- LaRh₂Bi₃ [Pmc2₁]: r²SCAN reflectance at 450 nm 48 %, reflectance at 550 nm 52 %, reflectance at 633 nm 51 %, reflectance at 650 nm 52 %
- CuAgAl2 [Cmcm]: r²SCAN reflectance at 450 nm 76 %, reflectance at 550 nm 74 %, reflectance at 633 nm 72 %, reflectance at 650 nm 71 %
- Ba2Sn2Ge [C2/m]: r²SCAN reflectance at 450 nm 50 %, reflectance at 550 nm 46 %, reflectance at 633 nm 47 %, reflectance at 650 nm 47 %
- SrCaMgZn [P4mm]: r²SCAN reflectance at 450 nm 61 %, reflectance at 550 nm 61 %, reflectance at 633 nm 57 %, reflectance at 650 nm 59 %